{"formula": "Sb8S3", "sg": "R-3m, No. 166", "xc": "HSE06", "calculated band gap [eV]": 0.00}
{"formula": "CuIn3Se5", "sg": "P1", "xc": "HSE06+D3", "calculated band gap [eV]": 1.27, "measured": "CuIn3Se5 (phase not stated): band gap 1.23 eV"}